Formula & Space group & System & Theory & Remark & Result \\
\hline
clean α-Al2O3(0001) slab & - & reacted WCl6 (split into Cl5OW (with O from the slab, on Al) and Cl (on Al)), adsorbed at an areal density of 0.73/nm² & r2SCAN on r2SCAN+rVV10 geometries & other products may be lower & adsorbate-induced vacuum level shift relative to the adsorbate-free surface 0.60 eV \\
an O vacancy with added S near the interface of amorphous La2O3 on amorphous SiO2 & - & 0.5 Å into the amorphous La2O3 from interface 1 & HSE06 & one site in one model; a metastable level; includes a wider rearrangement of the stack; its depth differs with its charge; this method missed its lab check & -1/-2 CTL referenced to the VBM of amorphous La2O3 2.94 eV \\
low-density non-crystalline InGaZnO4 (mass density 4.75 g/cm³) & - & O atom (neighbours Zn at 1.83 Å (which has 3 O), Ga at 1.85 Å (4 O), Ga at 2.15 Å (5 O)), non-defective cell, melt-quench realization 8, spectrum broadened by 1 eV, photon energies calibrated using the experimental ZnO peak & LAK with a full core hole on r2SCAN geometries & such values missed their lab check; a learned potential made the glass & photon energy at which the O K-edge absorption cross section first reaches 0.25 Mb 530.74 eV; centroid energy of the O K-edge absorption spectrum between 528 and 548 eV 538.43 eV; position of the 1st of 4 absorption peaks at the O K edge 533.2 eV; E_peak (O K-edge XAS, 2nd of 4 peaks) 537.3 eV; energy of the 3rd of 4 peaks in the O K-edge XAS spectrum 539.2 eV; energy of the 4th of 4 peaks in the oxygen K-edge X-ray absorption spectrum 543.9 eV \\
heterobilayer of PtSSe over PtS2, stacked AbC AcB, with atomic planes Se, Pt, S from the bottom up in the upper layer & - & site order bottom to top, uppercase = anion, coherently strained layers & rev-vdW-DF2 & not checked against measurements; sensitive to the choice of valence shells & vertical separation between the closest atomic planes of neighboring layers 2.827 Å \\
aqueous conversion of [Co(C6H18N4)(H2O)2]²⁺ (octahedral, quartet, ligand bound by 4 amine N) to [Co(C6H18N4)(H2O)]²⁺ (square pyramidal, doublet, ligand bound by 4 amine N) & - & balanced by liquid water; ligand, in any protonation state: triethylenetetramine & LC-ωPBE-D3(BJ)/SMD//B3LYP-D4 with no outer waters & not checked against measurements & standard Gibbs energy change (ΔG°, 25 °C) -4.7 kJ mol⁻¹ \\
amorphous In2O3 & - & O atom (bonded to 4 In; 3.96 Å from the defect) at an O vacancy holding two H (charge 0; as two H on metals; the missing O was bonded to 4 In; nearest metals In at 2.1 Å, In at 2.2 Å, In at 2.4 Å, In at 2.9 Å and In at 3.9 Å) & HSE06 on r2SCAN geometries & such values missed their lab check; a learned potential made the glass & ¹⁷O C_Q 2.35 MHz \\
zinc-blende GaAs & F-43m & Si on As's site next to interstitial Li, charge 0, C3v symmetry, local vibrational mode: the highest of 4, shared by the defect's Si and Li & HSE06 at r2SCAN's lattice & - & ω_harm (64-site cell, 1 k-point) 474 cm^-1 \\
antipolar orthorhombic (Pbca) ZrO2 with uncompensated vacancies on 1.56% of the O sites & - & clamped to the polar phase's (001) plane at 0% biaxial strain, in its own lowest orientation, Zr32O63 cell & r2SCAN+rVV10 & not checked against measurements & energy relative to the polar o-phase (Pca2_1) film -14.8 meV per formula unit \\
SiO2(101) (α-cristobalite, 4.9 single silanols/nm²) & - & band of the bend of OH bonded to Hf and Si (one mode per cell) at the reacting site before the step O-HfCl3* + H2O2 → O-HfCl2(OOH)* + HCl (earlier: HfCl4 binds at O-H and loses Cl as HCl), 1.6 nm² surface cell & r2SCAN+rVV10 & not checked against measurements & absolute IR intensity A per cell (E-field perpendicular to the surface) 130 km/mol \\
amorphous In-Zn-O with In:Zn = 1:5 & - & O atom (bonded to 4 Zn at 1.99 to 2.06 Å), quenched structure 6, no defects & LAK on r2SCAN geometries & such values missed their lab check; a learned potential made the glass & ¹⁷O C_Q -3.13 MHz \\
monoclinic HfO2 & P21/c & interstitial Rh, charge +2, spin 1/2, about Ci symmetry, nucleus: Hf with 7 O at 2.04 to 2.25 Å and 1 Rh at 2.57 Å, 2.57 Å from the atom with the most spin, mean of 2 alike & HSE06 & hardly checked against measurements for such a metal; the isotropic part lacks core polarization & isotropic hyperfine coupling constant of ¹⁷⁷Hf -2.57 MHz; dipolar ¹⁷⁷Hf hyperfine coupling constant T (A∥ = a_iso + 2T) 0.48 MHz \\
unsupported (001) nanosheet comprising 6 cationic layers of m-ZrO2 (P21/c) & - & 2×1 cell, bare faces, 2 gallium in place of zirconium and 1 oxygen vacancy per 54 Å² cell, dopants in the first cation layer from the surface & PBEsol on r2SCAN+rVV10 geometries & the same calculation in r2SCAN+rVV10 missed its lab check; the doped film is only metastable with the dopants in the middle & segregation energy per Ga atom from the film center, negative if favored -0.872 eV per Ga \\
ordered Hf0.5Zr0.5O2 & Pc & C-on-O substitution, on the O site with 2 Hf + 2 Zr neighbours at a mean 2.19 Å, and after electron capture on the O site with 2 Hf + 2 Zr neighbours at a mean 2.19 Å, net spin 0 μB at charge +4 and 1 μB at charge +3, metastable at charge +3 & HSE06 & it has rearranged away from the named sites; such energies were too low in their lab check & E_abs for electron photoemission to the conduction band from q = +3 (vertical) 2.67 eV \\
the third intermediate in the aqueous cleavage of the Si-Si bond of SiH(OH)2-SiH3 (a cluster model of silicon) by water (helped by NH3) & - & 3 further explicit waters, etchant at 1 mol/L, associative path; at this point: with the bond broken and a new group on the center & B3LYP-D4/C-PCM & - & silicon–silicon separation along the bond to the leaving group 4.255 Å \\
reaction of ZrF4 with SiHCl3 to form Zr(SiCl3)F3 and HF in the gas phase & - & - & r2SCAN-D4 on a saddle from the learned potential OrbMol-v2 & not checked against measurements; DFT didn't confirm this saddle & relative electronic energy of the singlet TS for step 2 of 2 (separated reactants taken as zero) 179.1 kJ mol⁻¹ \\
SiHMe3 adsorbed on Si(111), with one Cl on each top Si atom & - & molecularly adsorbed at 0.87 per nm² & ωB97M-V//r2SCAN+rVV10 & not checked against measurements & adsorption energy, negative when adsorption is favourable -0.33 eV \\
wurtzite ZnO & P63mc & C-on-O substitution, net spin moment: 3 μB for charge +1, 2 μB for charge 0 & DD-r2SCAN & one charge is never the lowest (negative U); such values missed their lab check & Franck–Condon relaxation energy in charge state +1 after a vertical transition from charge state 0 0.84 eV; Huang–Rhys factor in charge state +1, starting from the geometry of charge state 0 33; accepting-mode phonon energy ħΩ for charge state +1, along the +1/0 configuration coordinate 21 meV; Franck–Condon relaxation energy in charge state 0 after a vertical transition from charge state +1 0.94 eV; Huang–Rhys factor in charge state 0, starting from the geometry of charge state +1 33; accepting-mode phonon energy ħΩ for charge state 0, along the +1/0 configuration coordinate 24 meV \\
tBuNH2 adsorbed on bare monoclinic ZrO2(-111) & - & molecularly adsorbed at 0.75 per nm² & r2SCAN+rVV10 & - & adsorbate net charge from Bader analysis 0.07 e; E_vac(after adsorption) − E_vac(before adsorption) -0.74 eV \\
zinc-blende SiC & - & B-B pair (B(Si)–B(Si)), 3C polytype, charge -1, spin 1/2, about Cs symmetry, nucleus: B with 3 C at 1.65 to 1.66 Å, part of the defect, 2.48 Å from the atom with the most spin & PBEsol on HSE06 geometries & - & isotropic ¹¹B hyperfine coupling constant 2.68 MHz; ¹¹B anisotropic hyperfine constant b (A∥ = a + 2b) 3.54 MHz; ¹¹B quadrupolar coupling constant CQ 3.37 MHz; Voronoi atomic spin population ρ 0.054 electrons \\
Co(CO)4 on the Co/Si-terminated (100) surface of CoSi at an initial I coverage of 4.3 atoms nm⁻² & - & supercell area of 1.17 nm² & rev-vdW-DF2 & this method missed its lab check on clean surfaces; it may split as it lands & surface binding energy of the adsorbate, Eb (negative if bound) -2.44 eV \\
As substituting for Si at the coincidence interface of tetragonal MoSi2(110) with N-terminated wurtzite AlN(000-1) & - & areal solute density 1/0.71 nm⁻², commensurate 4:9 surface cells, θ = 0.1°, ε(AlN) = -2.8%, -3.1% & RPBE & not checked against measurements; an idealized interface, with no sites tried inside the AlN & E_seg at the most stable segregation site, relative to a substitutional site in bulk MoSi2 (negative if bound) -0.53 eV \\
hexagonal MoP & P-6m2 & substrate-free layer, 1.12 nm thick, parallel to the (10-10) plane, 8 atomic planes, asymmetric terminations, P-terminated upper surface with an ordered array of 9.7 O adatoms per nm², 300 K, current parallel to [1-210] & r2SCAN & not checked against measurements & ballistic Landauer conductance per width 7.00 G₀/nm; conductance per unit cross-section in the ballistic limit 0.484 ×10¹⁵ S/m²; area-normalized ballistic conductance relative to bulk 0.807; bulk-normalized conductivity (CRTA, same τ as bulk) 0.590; ballistic conductance normalised by that of the bare film for the same transport direction 0.874 \\
Mo3Si & Pm-3n & randomly placed interstitial O atoms, 6.2 per 100 lattice sites & PBEsol & the interstitials may not be on their most stable site; not fully relaxed & rms displacement u_rms of atoms from their lattice sites 0.15 Å; max. principal strain vs. ideal crystal of equal volume, any cell, ±2 % points 0.5 %; mean number of silicon neighbours around an interstitial 1; mean number of molybdenum neighbours around an interstitial 3.5 \\
amorphous oxide with a metal composition of In:Ga:Zn = 2:1:3 & - & Zn atom (bonded to 4 O; 2.48 Å from the defect) at an O vacancy holding two H (charge +2; as one H on metal and a hydroxyl; the missing O was bonded to 3 In and 1 Zn; nearest metals In at 2.0 Å, Zn at 2.3 Å, In at 2.4 Å, In at 2.8 Å and Zn at 2.8 Å) & LAK on r2SCAN geometries & such values missed their lab check; a learned potential made the glass & ⁶⁷Zn C_Q 17.9 MHz \\
gaseous [ZnCl2]2 & - & name: zinc dichloride dimer & binary-encounter-Bethe (BEB) theory on G0W0 levels//ωB97X-D3(BJ) & this method missed its lab check & peak total electron-impact ionisation cross-section 17.8 Å² \\
amorphous oxide with a metal composition of In:Ga:Zn = 2:3:1 & - & O atom (bonded to 1 In and 2 Ga; 3.83 Å from the defect) at interstitial H (charge -1; as H on metal; nearest metals Ga at 1.6 Å, In at 2.0 Å, Zn at 3.0 Å, Ga at 3.1 Å and In at 3.5 Å) & r2SCAN & not checked against measurements; a learned potential made the glass; usually not the lowest form at this charge; includes a lasting rearrangement of the glass; without the cell's charged background, about 0.2 eV higher per unit of positive charge; with the core hole its sign may differ & initial-state contribution to the O 1s binding energy shift from the average over O atoms in the defect-free film 0.32 eV; initial-state O 1s core-level shift (CLS) from the same atom's binding energy in the pristine structure 0.05 eV \\
deprotonation of [Cr(CH3N5)(OH)(H2O)4]²⁺ in water to give [Cr(CH3N5)(OH)2(H2O)3]⁺ and H⁺ & - & ligand, in any protonation state: 5-aminotetrazolate & r2SCAN-D4/SMD//B3LYP-D4 with 12 explicit outer waters & the same calculation in ωB97M-V/SMD missed its lab check; the method's mean absolute error on like measurements is 2.6 log units & pK_a at 25 °C 4.3 \\
hexagonal AlN & P63mc & S replacing N at a mixed edge–screw threading dislocation with an a+c Burgers vector, b = (1/3)⟨11-23⟩, u = [0001], gliding on (1-100), lowest-energy core of those found, linear defect density 1/(10.0 Å) & HSE06 on r2SCAN geometries & not checked against measurements & stable q (core site, EF − EV = Eg/2) 0.00 e; lowest-formation-energy charge state in the bulk crystal, EF at midgap 1 e; ε(+1/0) − E_VBM,bulk at the core 2.66 eV; ε(0/-1) − E_VBM,bulk at the core 3.22 eV \\
an N dangling bond (backed by two Si) with added F near the interface of Si3N4 on the polar faces of GaN & - & 5.4 Å into the amorphous Si3N4 from interface 1, the Ga face, (0001), of GaN against Si3N4 & r2SCAN & one site in one model; one charge is only metastable; the glass itself may hold the carrier; a lower structure may be missing; the passivant doesn't stay bonded at the defect; the defect moves or rebonds away from this site; a nearby site is lower; a lower state of another sort isn't counted; the same calculation in HSE06 missed its lab check & trap energy ET − EV for the 0/-1 transition, with respect to the GaN valence band -0.24 eV \\
orthorhombic Si2N2O & Cmc21 & Al-O pair (Al(Si)–O(N)), charge -1, spin 1/2, about C1 symmetry, nucleus: O with 2 Si at 1.62 to 1.63 Å, 3.54 Å from the atom with the most spin & HSE06 & this charge is never the stable one & atomic p spin population ρp (PAW sphere) 0.005 electrons \\
cubic Rh & Fm-3m & substrate-free layer, 1.21 nm thick, parallel to the (110) plane, slab of 9 atomic layers, ordered N adlayer (9.8 atoms/nm²) on the top surface, 300 K, transport along [1-10] & RPBE on rescaled r2SCAN geometries & not checked against measurements; functionals differ widely on its moments & ballistic Landauer conductance per width 22.8 G₀/nm; conductance per unit cross-section in the ballistic limit 1.44 ×10¹⁵ S/m²; area-normalized ballistic conductance relative to bulk 0.638; bulk-normalized conductivity (CRTA, same τ as bulk) 0.391; ballistic conductance normalised by that of the bare film for the same transport direction 0.860 \\
SiO2/Si(001) (model 3) & - & Si atom (bonded to 1 H at 1.51 Å and 3 Si at 2.35 Å; bonded to the added H; 5.0 Å into the Si from the interface) at a Si vacancy with added 3 H (charge -1; 3.3 Å into the Si from the interface) in a stack & PBEsol ΔSCF on HSE06 geometries & atoms' shifts narrowly missed their lab check; one small model of the interface; the frozen core made Si's shifts 12% too large in test molecules & Si 2p binding energy shift with respect to the same atom without the defect -0.50 eV; initial-state Si 2p binding energy shift relative to the same atom in the defect-free structure -0.57 eV; final-state (screening) contribution to the Si 2p binding energy shift relative to the same atom in the defect-free structure 0.07 eV \\